{"formula": "orthorhombic PtAu5", "sg": "Cmmm, no. 65", "case": "(010) face, thickness t = 6.0 Å", "xc": "PBEsol", "electron work function [eV]": 5.28}
{"formula": "Sc2PdCu2", "case": "slab model of the (110) surface, thickness t ≈ 12 Å (ordered-cell indices), Au substitution at the outermost Cu sites", "xc": "vdW-DF3-opt1", "electron work function [eV]": 4.13}
{"formula": "Y3Rh2Au3", "case": "slab model of the (10-10) surface, thickness t ≈ 12 Å (ordered-cell indices), Ru substitution at the outermost Rh sites", "xc": "r²SCAN", "electron work function [eV]": 3.45}
{"formula": "orthorhombic FeCo5Al6", "sg": "Cmmm, no. 65", "case": "(010) face, thickness t = 6.0 Å", "xc": "r²SCAN", "electron work function [eV]": 4.78}
{"formula": "MgNi2H3", "sg": "Cmce", "case": "(110) surface, 4.0 Å film", "xc": "HSE06", "remark": "doubtful", "electron work function [eV]": 3.65}
{"formula": "orthorhombic AgCuAu2Sn2", "sg": "Immm, no. 71", "case": "(001) face, thickness t = 20.3 Å", "xc": "rev-vdW-DF2", "electron work function [eV]": 4.48}
{"formula": "trigonal Nb2W3Mo4", "sg": "P-3m1, no. 164", "case": "(11-20) face, thickness t = 6.7 Å", "xc": "r²SCAN+SOC", "electron work function [eV]": 4.72}
{"formula": "B19 TiPd", "sg": "Pmma", "case": "(100) surface, 6.8 Å film", "xc": "TASK", "electron work function [eV]": 3.68}
{"formula": "PtAl4Si", "sg": "R-3m", "case": "(10-10) surface, 3.7 Å film", "xc": "PBEsol", "electron work function [eV]": 4.56}
{"formula": "hexagonal Zr2PbC", "sg": "P63/mmc, no. 194", "case": "(11-20) face, thickness t = 5.1 Å", "xc": "r²SCAN", "electron work function [eV]": 3.23}
{"formula": "monoclinic Rb4Hg2O", "sg": "C2/m, no. 12", "case": "(010) face, thickness t = 4.2 Å", "xc": "HSE06", "electron work function [eV]": 2.02}
{"formula": "orthorhombic Y2PdGe", "sg": "Amm2, no. 38", "case": "(010) face, thickness t = 11.6 Å", "xc": "HSE12", "electron work function [eV]": 3.30}
{"formula": "rhombohedral TiMo4", "sg": "R-3m, no. 166", "case": "(0001) face, thickness t = 4.5 Å", "xc": "LDA", "electron work function [eV]": 3.60}
{"formula": "tetragonal AuO", "sg": "I41/a, no. 88", "case": "(110) face, thickness t = 4.8 Å", "xc": "PBEsol", "electron work function [eV]": 6.20}
{"formula": "orthorhombic perovskite CaIrO3", "case": "(001) face, thickness t = 7.9 Å", "xc": "HSE06", "electron work function [eV]": 5.06}
{"formula": "PdAg5", "sg": "Cmmm", "case": "(100) surface, 8.1 Å film", "xc": "PBEsol", "electron work function [eV]": 4.57}
{"formula": "tetragonal Ni3Cu", "sg": "P4/mmm, no. 123", "case": "(110) face, thickness t = 8.7 Å", "xc": "r²SCAN", "electron work function [eV]": 4.85}
{"formula": "tetragonal Sr5MgIn4", "sg": "P4/mmm, no. 123", "case": "(110) face, thickness t = 11.4 Å", "xc": "HSE12s", "electron work function [eV]": 2.90}
{"formula": "tetragonal Ta2Ge", "sg": "I4/mcm, no. 140", "case": "(101) face, thickness t = 10.0 Å", "xc": "HISS", "electron work function [eV]": 4.04}
{"formula": "tetragonal SrPdZnGe2", "sg": "I-4m2, no. 119", "case": "(100) face, thickness t = 4.3 Å", "xc": "HSE06", "electron work function [eV]": 3.26}
{"formula": "V3S2", "sg": "I4/mmm", "case": "sheet, 2 layers", "xc": "MS-B86bl", "electron work function [eV]": 4.14}
{"formula": "orthorhombic Sc6Rh5Ge", "sg": "Immm, no. 71", "case": "(001) face, thickness t = 13.7 Å", "xc": "HSE03", "electron work function [eV]": 3.77}
{"formula": "Pd3Se", "sg": "Cmcm", "case": "(100) surface, 3.8 Å film", "xc": "HISS", "remark": "doubtful", "electron work function [eV]": 4.48}
{"formula": "cubic Y6Al2C", "sg": "Fm-3m, no. 225", "case": "(111) face, thickness t = 22.1 Å", "xc": "PBEsol", "electron work function [eV]": 3.59}
{"formula": "monoclinic Nb2Co7", "sg": "C2/m, no. 12", "case": "(001) face, thickness t = 17.5 Å", "xc": "HSE03", "remark": "doubtful: the cells may be in different spin or electronic states, so their differences needn't come from the stated change", "electron work function [eV]": 4.67}
{"formula": "Sc4HfAl2", "sg": "R-3m", "case": "(0001) surface, 14.5 Å film", "xc": "PBEsol", "electron work function [eV]": 2.90}
{"formula": "orthorhombic ScTa2Ru", "sg": "Immm, no. 71", "case": "(010) face, thickness t = 6.7 Å", "xc": "r²SCAN", "electron work function [eV]": 4.45}
{"formula": "Y3NiSn5", "sg": "P-62m", "case": "(10-10) surface, 13.3 Å film", "xc": "SG4", "electron work function [eV]": 3.21}
{"formula": "rhombohedral YSc2Pd4Zn", "sg": "R-3m, no. 166", "case": "(11-20) face, thickness t = 4.6 Å", "xc": "r²SCAN", "electron work function [eV]": 3.43}
{"formula": "ReB2-type RuB2", "sg": "P63/mmc", "case": "(10-10) surface, 5.0 Å film", "xc": "PBEsol", "electron work function [eV]": 5.07}
{"formula": "tetragonal Pt5Zn4Ga", "sg": "P4/mmm, no. 123", "case": "(101) face, thickness t = 5.6 Å", "xc": "HSE06", "remark": "doubtful", "electron work function [eV]": 4.44}
{"formula": "rhombohedral SrLa2P", "sg": "R3m, no. 160", "case": "(11-20) face, thickness t = 6.1 Å", "xc": "PBEsol", "electron work function [eV]": 2.61}